Calculated properties

HISS run on MgLa2HfO6 [R-3] finished: mean electron mass = 1.48 m_e
r2SCAN run on monoclinic YScTaNbO8 [P2] finished: mean electron mass = 2.25 m_e
LDA run on monoclinic BaSr2Te3 [C2/c] (remark: doubtful) finished: mean electron mass = 0.36 m_e
PBEsol run on Sr4Mg2Bi3P [Cm] finished: mean electron mass = 0.09 m_e
r2SCAN run on tetragonal SnCdHg2S4 [I-4] finished: mean electron mass = 0.40 m_e
SOGGA11 run on TlHgInBr6 [P312] (remark: doubtful: it relaxed to a cell whose proportions differ from the given one's by over 8%) finished: mean electron mass = 1.00 m_e
rev-vdW-DF2 run on triclinic V2Se3SN6Cl4 [P1] (remark: doubtful) finished: mean electron mass = 3.77 m_e
r2SCAN+SOC run on monoclinic ordered AlP0.8Sb0.2 [Cm] (remark: doubtful) finished: mean electron mass = 0.33 m_e
r2SCAN run on orthorhombic Al2SiO5 [Cmcm] finished: mean electron mass = 0.41 m_e
TM run on tetragonal K2MnI5 [I4mm] (remark: doubtful) finished: mean electron mass = 0.89 m_e
GAM run on CsHgBrI2 [P21/m] finished: mean electron mass = 0.41 m_e
r2SCAN+D3(BJ) run on monoclinic ZrSn4S10 [C2/m], two-dimensional (2D) nanosheet, 2 layers (remark: doubtful) finished: mean electron mass = 1.04 m_e
HISS run on monoclinic Mo3S2Se4 [Cm] (remark: doubtful) finished: mean electron mass = 0.58 m_e
r2SCAN+D3(BJ) run on monoclinic ordered HfS1.5Se0.5 [Pm], two-dimensional (2D) nanosheet, 1 layer (remark: doubtful) finished: mean electron mass = 0.43 m_e
r2SCAN run on NaLiTaNbTe4 [C2/m] (remark: doubtful) finished: mean electron mass = 0.51 m_e
PBEsol run on monoclinic KIBr [C2/m] finished: mean electron mass = 0.70 m_e